| Crystal | Space group | Case | Method | Remark | Largest displacement of a host atom [Å] |
|---|---|---|---|---|---|
| Cs5HF4 | I4/m | neutral Cs interstitial, 30-atom cell | DFT (PBEsol) | - | 1.012 |
| KAgCdS2 | P2/c, #13 | neutral Cd interstitial (Cd_i), calculated in a cell of 30 atoms | DFT (r2SCAN) | - | 1.140 |
| HfTa2Pt2S10 | P-1, #2 | neutral Hf interstitial (Hf_i), calculated in a cell of 30 atoms | r2SCAN+D3(BJ) | - | 0.752 |
| SrAuO2 | C2/m, #12 | neutral vacant O site (VO) (5-fold site), calculated in a cell of 24 atoms | DFT (r2SCAN) | - | 0.377 |
| SnSi6C2Ge5 | P1, #1 | neutral vacant Si site (VSi) (site 2 of 6), calculated in a cell of 28 atoms | DFT (r2SCAN) | - | 2.026 |
| RbHg2F5 | Immm, #71 | neutral Li at an interstitial site (Li_i), calculated in a cell of 32 atoms | DFT (r2SCAN) | - | 0.279 |
| Hf2ZrCo4Si4 | Immm, #71 | neutral H at an interstitial site (H_i), calculated in a cell of 33 atoms | DFT (r2SCAN) | - | 0.044 |
| Mg2Pb2S3Se | Pm, #6 | neutral Cu at an interstitial site (Cu_i), calculated in a cell of 32 atoms | DFT (r2SCAN) | - | 0.367 |
| Cd5ZnS2Te4 | P1 | neutral O interstitial, 24-atom cell | hybrid DFT (HSE06) | - | 0.464 |
| BaGd2O4 | Fd-3m | neutral Ba interstitial, 28-atom cell | DFT (PBEsol) | doubtful: a label or description may not fit the structure that was computed | 2.200 |
| CaPdIn | P31m, #157 | neutral H at an interstitial site (H_i), calculated in a cell of 27 atoms | DFT (r2SCAN) | - | 0.118 |
| LiSr3Ru2O9 | P-3, #147 | neutral H at an interstitial site (H_i), calculated in a cell of 45 atoms | DFT (r2SCAN) | - | 0.219 |